At the r²SCAN+rVV10 level, RbCeCdSe3 in #63 shows a 4p-projected electron count per Rb site in the occupied bands of 6.0, a centroid of the occupied Rb 4p PDOS (E_VBM = 0) of -11.64 eV, a 5d-projected electron count per Ce site in the occupied bands of 1.8, a 4f-projected electron count per Ce site in the occupied bands of 1.3, a centroid of the occupied Ce 4f PDOS (E_VBM = 0) of -0.26 eV and a 4d-projected electron count per Cd site in the occupied bands of 10.

According to r²SCAN, Ti4PN3 in #194 has a 3d-projected electron count per Ti site in the occupied bands of 2.6, a Ti 3d-band center vs. EF (occupied states) of -3.54 eV, a 3p-projected electron count per P site in the occupied bands of 3.7, a P 3p-band center vs. EF (occupied states) of -3.96 eV, a 2p-projected electron count per N site in the occupied bands of 4.2 and a N 2p-band center vs. EF (occupied states) of -5.48 eV.